PBEsol run on L10 GaMn (110) surface (space group P4/mmm), slab thickness = 9.4 Å finished: work function = 4.60 eV
vdW-DF-C09 run on 2H-niobium disulphide (space group P6₃/mmc), nanosheet, 1 monolayer finished: work function = 6.15 eV
HSE03 run on lithium bismuthide, (0001) thin film, around 8 angstroms thick, outermost lithium swapped out for potassium (remark: doubtful: this k-mesh is coarse for a metal) finished: work function = 1.68 eV
PBEsol run on hafnium platinum silicide (HfPtSi) (space group Pnma), (110) slab, slab thickness = 8.3 Å finished: work function = 4.14 eV
PBEsol run on MnFePdNi intermetallic (space group P4mm), (110) slab, slab thickness = 3.8 Å finished: work function = 4.65 eV
PBE run on anti-NiAs-type niobium mononitride (101̄0) surface, slab thickness = 5.2 Å finished: work function = 3.52 eV; vs expt.: NbN (phase not stated): work function = 3.92 eV
PBEsol run on CoFe intermetallic (space group Cmmm), (010) slab, slab thickness = 8.0 Å finished: work function = 5.03 eV
PBEsol run on indium lead telluride (InPbTe₂), (110) thin film, ~13 Å thick ({100} of the parent cubic lattice), outermost Pb replaced by Ge finished: work function = 4.55 eV